DFT results

1. gaseous AlBr3(NCMe), name: (acetonitrile)tribromoaluminium: ωB97M-V//ωB97X-D3(BJ) C 2p AO contribution to the excess-electron MO (optimized anion) 39 %, N 2p AO contribution to the excess-electron MO (optimized anion) 35 %, C 2s AO contribution to the excess-electron MO (optimized anion) 11 %, H 1s AO contribution to the excess-electron MO (optimized anion) 5 %, fraction of the relaxed anion's excess-electron orbital outside the occupied free-atom shells 7 %, r_rms (added-electron orbital, anion at its optimized geometry) 1.7 angstrom
2. gas-phase ion-pair dissociation e⁻ + SiCl₃(OCH₂CF₃) → SiCl₂(OCH₂CF₃)⁺ (rearranged) + Cl⁻ + e⁻: B2GP-PLYP-D3(BJ)//ωB97X-D3(BJ) (remark: not checked against measurements) thermochemical threshold at 0 K 7.86 eV
3. dissociation of TaF₃* into TaF₂* and F* on N-terminated ε-TaN(10-11): rev-vdW-DF2 dTS(Ta-F), breaking bond 2.92 angstrom, ν_imag of the transition state (magnitude, slab frozen) 104 cm⁻¹, net QTAIM charge on the adsorbate in the transition state -0.21 e, zero-point energy correction to the forward activation energy -0.01 eV
4. wurtzite beryllium oxide [P6₃mc], B_O center: r²SCAN (remark: this charge state isn't settled) minimum B–Be interatomic distance in charge state -1 1.76 angstrom, magnitude of the B displacement from its lattice site for defect charge -1 0.03 angstrom, minimum B–Be interatomic distance in charge state -2 1.72 angstrom, magnitude of the B displacement from its lattice site for defect charge -2 0.07 angstrom, minimum B–Be interatomic distance in charge state -3 1.69 angstrom, magnitude of the B displacement from its lattice site for defect charge -3 0.22 angstrom
5. bare TiN(100), reaction MoF6 → MoF5* + F* at a full inhibitor layer of bis(dimethylamino)dimethylsilane (bound by SiMe2(NMe2)2 → SiC4H12N* + C2H6N*; 1.1 per nm²), less one molecule per cell,, 1.78 nm² cell: r²SCAN+rVV10 Bader charge of the reacting Ti atom at the transition state 1.91 e, Bader charge of the reacting Mo atom at the transition state 2.14 e, Bader charge of the reacting F atom at the transition state -0.73 e
6. non-crystalline In–Ga–Zn oxide with [In]:[Ga]:[Zn] = 2:2:1, O atom (bonded to 3 In at 2.04 to 2.13 Å), defect-free, quenched sample 5: r²SCAN (remark: such values missed their lab check; a learned potential made the glass) ¹⁷O QCC (C_Q) 4.89 MHz, asymmetry ηQ of the quadrupole coupling tensor 0.81
7. reaction SiH2I2* → SiH2I* + I* on Si-terminated PtSi(011) (axes b < a < c) precovered with 6.3 Cl per nm², 1.58 nm² cell: harmonic transition-state theory on optB88-vdW//rev-vdW-DF2 (remark: the same calculation in rev-vdW-DF2 missed its lab check on clean surfaces' barriers; the surface itself rearranges; the barrier may be too high, as the path starts above the reactants' lowest state; the layer rearranges into a higher form than its reference, and a lower one may exist) log10(k1/s⁻¹), forward step, T = 200 °C -6.1, log10(k1/s⁻¹), forward step, T = 300 °C -3.0, log10(k1/s⁻¹), forward step, T = 400 °C -0.9, common logarithm of the rate constant of the back reaction in s⁻¹ per site, at 300 °C and unit coverages 0.6
8. wurtzite aluminum nitride, Bᵢ center: HSE06 minimum B–N interatomic distance in charge state -3 1.57 angstrom
9. amorphous form of InGaZnO₄, Ga atom (bonded to 4 O; 2.71 Å from the defect) at interstitial H (charge -1; as H on metal; nearest metals In at 1.8 Å, In at 2.0 Å, Ga at 2.7 Å, Zn at 2.7 Å and Zn at 3.0 Å): HSE06 on r²SCAN geometries (remark: such values missed their lab check; a learned potential made the glass; usually not the lowest form at this charge; includes a lasting rearrangement of the glass; the sign means little, as η is near 1) C_Q(⁷¹Ga) 15.0 MHz
10. gas-phase reaction ZrCp(NH2)3 → ZrCp(NH2)2 + NH2: a collision-limit estimate on ωB97M-V//PBE0-D3(BJ) (remark: not checked against measurements) log10 of the upper limit to the high-pressure-limit rate constant (s⁻¹) at 200 °C -24.8, log10 of the upper limit to the high-pressure-limit rate constant (s⁻¹) at 300 °C -17.2, log10 of the upper limit to the high-pressure-limit rate constant (s⁻¹) at 400 °C -12.0
11. O_i in a-In-Zn-O (In:Zn = 1:1), at a site where it rests at charge 0 as a peroxide ion, with O bonded to Zn at 1.99 Å, Zn at 2.16 Å, In at 2.21 Å, and O bonded to Zn at 2.12 Å, Zn at 2.19 Å, In at 2.30 Å, Fermi level at the conduction band minimum, against ½O2: HISS (remark: a learned potential made the glass; not checked against measurements, and a related check on crystals missed; a single hole may be bound too weakly; one site in one model) formation energy at charge -1 0.20 eV
12. the aqueous cleavage of the Si-O bond of Si(OSi(OH)3)2F-OSi(OH)3 (a cluster model of SiO2) by water, 3 further explicit waters, in pure water, an alternative to the lowest path found, associative path: LC-ωPBE-D3(BJ)/SMD//B3LYP-D4 (remark: this method missed its lab check) overall free-energy barrier ΔG‡ (25 °C, largest climb from the reactants or any earlier minimum) 66.8 kJ mol⁻¹
13. 4H-silicon carbide [P6₃mc], Feᵢ center, 4H polytype, charge +1, spin 3/2, about C3v symmetry, nucleus: C with 4 Si at 1.89 to 1.94 Å and 1 Fe at 2.36 Å, 2.36 Å from the atom with the most spin, mean of 3 alike: DD-PBE0 on HSE06 geometries A_iso(¹³C) 12.9 MHz, dipolar ¹³C hyperfine coupling constant T (A∥ = a_iso + 2T) 2.35 MHz, N↑ − N↓ in the atom's Voronoi cell 0.039 electrons
14. Cl-terminated Si(100)-(2×1), one Cl per dimer atom, etch step (*Si)SiCl3 → *SiCl + SiCl2(g) (SiCl2 leaving; once the site has reacted with 2 Cl2), 1.18 nm² cell: RPBE//r²SCAN+rVV10 (remark: r2SCAN+rVV10 missed its lab check on barriers; includes the strain of a crowded layer) forward activation energy 0.67 eV, barrier for the reverse step, starting from the adsorbed products 0.69 eV, overall activation barrier including product desorption (maximum energy increase from any state to a subsequent one) 0.67 eV
15. one Sn adatom on free-standing monolayer 1H-MoS₂ with a 21.8° pentagon-heptagon tilt boundary containing Mo-Mo bonds: RPBE on r²SCAN+rVV10 geometries (remark: the same calculation in r2SCAN+rVV10 missed its lab check) binding energy at the global-minimum site with respect to the free atom, positive if bound 2.60 eV, energy at the top of the pass-through barrier, relative to the atom far from the sheet 0.58 eV, most favourable site energy, adatom on the perfect sheet taken as zero -1.97 eV, saddle-point energy for permeation through the sheet, relative to an adatom on the pristine sheet 1.21 eV
16. gaseous CH2ClBr⁺, doublet, cation of: bromochloromethane: ωB97X-D3(BJ) Hirshfeld Nα − Nβ for the Cl atom 0.37, Hirshfeld Nα − Nβ for the Br atom 0.61
17. monoclinic HfO2 [P21/c], interstitial Rh, net spin 1 μB at charge +4 and 0 μB at charge +3: HISS (remark: an unsure charge correction; the host also self-traps holes; such barriers missed their lab check, and real ones can be far lower) classical hole trapping barrier from configuration-coordinate potential energy curves, defect charge +3 before capture 0.05 eV, Marcus hole-capture barrier, q = +3 0.05 eV
18. gaseous CH3CH(CH3)OH, 10 Pa in 100 Pa of N2: unimolecular rate theory on PBE0-D3(BJ) (remark: the same calculation in ωB97M-V missed its lab check on main-group rates) log10 of the total first-order rate constant for one-step unimolecular decomposition, in s⁻¹, at 100 °C -23.5, log10 of the total first-order rate constant for one-step unimolecular decomposition, in s⁻¹, at 200 °C -15.7, log10 of the total first-order rate constant for one-step unimolecular decomposition, in s⁻¹, at 300 °C -10.5, log10 of the total first-order rate constant for one-step unimolecular decomposition, in s⁻¹, at 400 °C -6.9, T_dec (total one-step unimolecular decomposition rate = 0.01 s⁻¹) 580 °C
19. cubic Laves phase SrPt₂, r2SCAN structure: r²SCAN with spin–orbit coupling + Boltzmann transport with a constant relaxation time (remark: the same calculation in r2SCAN missed its lab check on Hall coefficients for a constant mean free path; the mean Hall coefficient's sign depends on the scattering that is assumed) ordinary RH (295 K, B → 0) 2.31 ×10⁻¹⁰ m³/C
20. gas-phase reaction Si(SiH3)(OMe)3 → Si(SiH3)(OMe)2 + OMe: a collision-limit estimate on ωB97M(2)//PBE0-D3(BJ) (remark: not checked against measurements) log10 of the upper limit to the high-pressure-limit rate constant (s⁻¹) at 200 °C -35.1, log10 of the upper limit to the high-pressure-limit rate constant (s⁻¹) at 300 °C -25.6, log10 of the upper limit to the high-pressure-limit rate constant (s⁻¹) at 400 °C -18.8
21. gas-phase reaction MoOBr3 + NH3 → MoOBr2(NH2) + HBr: ωB97M-V//PBE0-D3(BJ) (remark: not checked against measurements; the barrier from the reactants' complex may be much higher) one-step barrier height in enthalpy at 298 K with respect to the free reactants 47.1 kJ mol⁻¹, one-step Gibbs free energy barrier at 298 K and 1 bar relative to the separated reactants 93 kJ mol⁻¹, one-step Gibbs free energy barrier at 500 K and 1 bar relative to the separated reactants 124 kJ mol⁻¹, one-step Gibbs free energy barrier at 700 K and 1 bar relative to the separated reactants 154 kJ mol⁻¹
22. O vacancy that has trapped two H in amorphous Ga–Zn oxide of composition Ga:Zn = 1:5: HISS (remark: a learned potential made the glass; not checked against measurements) σ over sites of the H insertion energy per atom, from H₂ gas into the vacancy, empty charge state 0, filled charge state 0, EF = CBM 0.32 eV, σ over sites of the H insertion energy per atom, from H₂ gas into the vacancy, empty charge state +2, filled charge state 0, EF = CBM 0.41 eV
23. gaseous SiFClI, name: chlorofluoroiodosilyl radical: B2GP-PLYP-D3(BJ)//ωB97X-D3(BJ) (remark: not checked against measurements) ionization energy without geometry relaxation 8.89 eV, vertical EA 1.92 eV, adiabatic electron affinity EA_ad 2.90 eV, first VDE of the corresponding monoanion 3.56 eV
24. In₀.₅Ga₀.₅P(001) 2×2 surface under H coverage, reaction In(CH3)3(g) + H* → In(CH3)2* + CH4(g) (exchange with a surface group; the molecule's C atom bonds to the surface group's H atom, and the rest of the molecule stays on the surface) at a surface P atom, one H on each dimer, 1.28 nm² cell: RPBE//r²SCAN+rVV10 (remark: not checked against measurements; one random arrangement of the alloy) surface reaction barrier from the adsorbed reactant, E_act 0.58 eV, apparent activation energy (TS relative to the separated reactants) 0.63 eV, ΔE‡_rev (adsorbed products) 1.30 eV, effective energy barrier including the desorption step (largest climb from any state to any later state) 0.63 eV
25. a-Al₂O₃ with a surface OH coverage of 7.2 per nm², Mo(CO)6 adsorbed on a full inhibitor layer of hexanethiol (bound by HexSH + OH* → C6H13S* + H2O; 4.5 per nm²), less one molecule per cell,, 1.11 nm² cell: transition-state theory on ωB97M-V//r²SCAN+rVV10 (remark: not checked against measurements; one patch of a glass that a learned potential made; the slab has a lower form; with estimated vibrations) Ea(molecular desorption, 250 °C) in the Arrhenius rate law 0.48 eV, log10 of the first-order rate constant for molecular desorption in s⁻¹ at 150 °C 10.7, log10 of the first-order rate constant for molecular desorption in s⁻¹ at 250 °C 11.8, log10 of the first-order rate constant for molecular desorption in s⁻¹ at 350 °C 12.6
26. gas-phase reaction RuOCl₃⁻ → RuCl₃ + O⁻: ωB97M-V//ωB97X-D3(BJ) (remark: not checked against measurements; unsure, as CCSD(T) disagrees) ΔE of dissociation at 0 K 6.51 eV
27. gas-phase reaction AlCl2Br → AlCl2 + Br: ωB97M(2)//PBE0-D3(BJ) (remark: not checked against measurements) BDE at 298 K 412.4 kJ mol⁻¹
28. germanium-I, Va_Ge-N_Ge associate, net spin 1 μB at charge -2 and 0 μB at charge -3: DD-r²SCAN (remark: depends on the cell's size; such values missed their lab check) vertical optical ionization energy, electron to the conduction band, initial charge state -3 0.17 eV, vertical optical emission energy, defect to valence band, charge -3 before capture 0.54 eV
29. the reaction CH3CO* → CH3C* + O* on Ir(211): rev-vdW-DF2 (remark: not checked against measurements) ΔrE for separately adsorbed species -0.32 eV
30. reaction Zn(C2H5)(acac)* → Zn(acac)* + C2H5* on Ni(111), acac: acetylacetonate: optB88-vdW//rev-vdW-DF2 (remark: the same calculation in rev-vdW-DF2 missed its lab check; no saddle, as the path falls straight to the products) activation energy along the proposed path, from the adsorbed reactant 0.42 eV, maximum energy along the proposed reaction path, relative to the gas-phase reactant -1.57 eV
31. rutile-type TiO₂ with 3 Ga and 3 Ta substituted on the Ti sublattice per 8-formula-unit cell, one quasi-random cell, stress-free, space group Imm2, the ideal rutile cell's axes a ≤ b: LDA (remark: not checked against measurements) cell parameter a 4.601 angstrom, b-axis lattice constant 4.601 angstrom, lattice parameter c 2.983 angstrom, Vf.u. 31.57 Å³, max. cell-angle deviation from 90° 0.5 deg
32. polar orthorhombic (Pca21) ZrO2 with Ba on 6.25% of the cation sites and compensating vacancies on 3.12% of the O sites, (111) film at 0% biaxial strain, one quasi-random Zr30Ba2O62 cell, single domain, axis 1 the long one and 3 along the polarization as counted from fluorite: PBEsol (remark: not checked against measurements) e33 -1.70 C/m2, e31 -1.50 C/m2, e32 -2.25 C/m2, e15 -0.35 C/m2, e24 0.55 C/m2